Compound & Case & Theory & Remark & sum of the two in-plane components of the infrared intensity per cell [km/mol] \\
\hline
p(2×2) asymmetric-dimer phase of bare Si(100) & band of the Hf-Cl stretch of Cl bonded to Hf (the higher in wavenumber of 2 such; one mode per cell) at the reacting site after the step HfCl4 → HfCl3* + Cl*, 1.2 nm² cell & PBEsol & not checked against measurements; the product may have lower forms; rough, from few k-points & 18 \\